Calculated properties

Calculations on zincblende MgO with GGA-PBE yield a bulk modulus of 115 GPa. As measured, MgO (Fm-3m) has a bulk modulus of 159.9 GPa.